crystal	space group	case	method	remark	result
orthorhombic Nb3Cu	Cmmm, orthorhombic	same cell size and shape as Nb3Pd	rev-vdW-DF2	-	computed bandgap energy 0.00 eV
tetragonal In3AlP4	P-4m2, tetragonal	-	r²SCAN+D4+SOC	-	volume 24.1 Å³ per atom
monoclinic Cu2ZnSnSe3S	Cm, monoclinic	-	GGA-PBEsol	-	formation enthalpy -0.39 eV per atom
Al3PAs2	Imm2	-	optB86b-vdW	-	volume 22.4 Å³ per atom
rhombohedral In3Ga2P3Sb2	R3m, rhombohedral	-	MACE-MPA-0 (machine-learned potential)	-	volume 27.7 Å³ per atom
monoclinic InAl4Sb4As	Cm, monoclinic	-	GGA-PBEsol	-	hole effective mass (harmonic mean over directions) 0.156 m_0; G_Hill 28.54 GPa; E_Hill 72.81 GPa; Hill-averaged Poisson ratio 0.275; calculated Vickers hardness (empirical relation) 4.310 GPa
orthorhombic Mg3TaN3	Cmcm, orthorhombic	(100)-plane biaxial strain: +1%	GGA-PBEsol	-	volume 13.1 Å³ per atom
tetragonal CuAlSiSe4	I-4, tetragonal	-	GGA-PBEsol	without LO-TO splitting	highest phonon wavenumber at q = 0 (without LO–TO splitting) 411 1/cm
ZrNbAl4	F-43m	+1% biaxial strain in the (001) plane	r²SCAN	without LO-TO splitting	highest phonon wavenumber at q = 0 (without LO–TO splitting) 512 1/cm
orthorhombic Hg2Al	Cmmm, orthorhombic	-	SCAN+rVV10	doubtful: it relaxed to a cell whose proportions differ from the given one's by over 8%	volume 21.7 Å³ per atom
Pt6MgAl	Fm-3m	-	optB86b-vdW	-	volume 15.0 Å³ per atom
HfTa2N	P4/nmm	at 6 GPa	SCAN+rVV10	-	density of states within about 0.2 eV of the Fermi energy 0.617 states/eV per atom
monoclinic AgCdI3	C2/m, monoclinic	-	r²SCAN+D3(BJ)	without LO-TO splitting	highest phonon wavenumber at q = 0 (without LO–TO splitting) 149 1/cm
tetragonal TiNiCu2	P4/nmm, tetragonal	-	LDA (VWN)	-	density of states within about 0.2 eV of the Fermi energy 0.514 states/eV per atom
tetragonal MoPtZn	P4mm, tetragonal	-	HSE	-	B0 180 GPa
rhombohedral LiFeF6	R-3, rhombohedral	-	HSE	-	volumetric mass density 2.978 g/cm^3; average nearest-neighbour interatomic distance 1.780 Å; lattice parameter a 5.103 Å; cell length c 13.11 Å; ⟨dNN⟩ (Fe site, 6-fold coordination) 1.740 Å